DFT results

RPBE on rescaled r2SCAN geometries run on VC in Fm-3m, B trapped at a vacancy of V (remark: not checked against measurements; run without spin, though r2SCAN would give the crystal moments; the lone vacancy reconstructs, with host C displaced off the lattice sites) finished: log10 of the vacancies per host atom needed to trap half of the B (100 °C) = -29.1, log10 of the vacancies per host atom needed to trap half of the B (400 °C) = -16.3, log10 of the vacancies per host atom needed to trap half of the B (800 °C) = -10.4